First-principles data

Ti4Ni2Al5 (space group P2/m)
functional: r²SCAN
density of states within about 0.4 eV of the Fermi level: 0.616 states/eV per atom
shear modulus (Hill average): 77.81 GPa
Young's modulus (Hill average): 193.5 GPa
Poisson's ratio (Hill average): 0.243
longitudinal speed of sound in a polycrystal: 7.246 km/s
transverse speed of sound in a polycrystal: 4.221 km/s

Hf3Zr3CN5 (space group Pmm2), neutral N vacancy (site 4 of 5), 24-atom cell
functional: r2SCAN+rVV10
density of states within about 0.4 eV of the Fermi level: 0.303 states/eV per atom

Ca3Pd4Bi2 (space group C2/m), neutral Pd vacancy (9-fold site), 36-atom cell
functional: HSE
density of states within about 0.4 eV of the Fermi level: 0.238 states/eV per atom

ScZrIrAg (space group F-43m, No. 216), neutral silver vacancy defect, calculated in a cell of 32 atoms
functional: GGA-PBEsol
density of states within about 0.4 eV of the Fermi level: 0.769 states/eV per atom

Mo3VSe7Te (space group P3m1, No. 156), arsenic incorporated on the selenium sublattice (site 4 of 7), site fraction 1/21
functional: LDA
density of states within about 0.4 eV of the Fermi level: 0.261 states/eV per atom
spin polarisation near the Fermi level: -1.75 %
net spin moment of the cell: 2.404 μB
largest spin moment on one atom: 0.964 μB

Ta2Nb4As3P3 (space group Cm)
functional: HSE12
density of states within about 0.4 eV of the Fermi level: 0.149 states/eV per atom

Ca6Sc2Cu5Au3 (space group I4mm, No. 107)
functional: WC
density of states within about 0.4 eV of the Fermi level: 0.684 states/eV per atom

BaMg2Ge2 (space group I4/mmm), Pb substituting for Mg, 1 in 10
functional: MS2
density of states within about 0.4 eV of the Fermi level: 0.373 states/eV per atom

WTiO4 (space group Pmc2_1, No. 26)
functional: r²SCAN
density of states within about 0.4 eV of the Fermi level: 0.446 states/eV per atom

Ge5Si4C (space group Cm, No. 8), neutral silicon vacancy defect (site 3 of 4), calculated in a cell of 30 atoms
functional: HISS
density of states within about 0.4 eV of the Fermi level: 0.225 states/eV per atom

CsRbCd8P4Bi2 (space group C2/m)
functional: GGA-PBEsol
density of states within about 0.4 eV of the Fermi level: 0.142 states/eV per atom
energy of mixing from RbCd4P2Bi and CsCd4P2Bi in the R-3m structure: 1.306 meV/atom

Pt3In2 (space group P63/mmc), Pb substituting for In (site 2 of 3), 1 in 16
functional: MVS
density of states within about 0.4 eV of the Fermi level: 0.232 states/eV per atom

Ti3Pd4 (space group R-3, No. 148), neutral titanium vacancy defect, calculated in a cell of 28 atoms
functional: HSEsol
density of states within about 0.4 eV of the Fermi level: 0.637 states/eV per atom

Y2ZnAl (space group P4/mmm, No. 123), neutral yttrium-on-aluminum antisite defect, calculated in a cell of 32 atoms
functional: r2SCAN+SOC
density of states within about 0.4 eV of the Fermi level: 0.755 states/eV per atom

Sc2BiO (space group P4/nmm), neutral O interstitial, 32-atom cell
functional: GGA-PBEsol
density of states within about 0.4 eV of the Fermi level: 0.406 states/eV per atom

BaAg3Te3 (space group R-3)
functional: r2SCAN+SOC
density of states within about 0.4 eV of the Fermi level: 0.550 states/eV per atom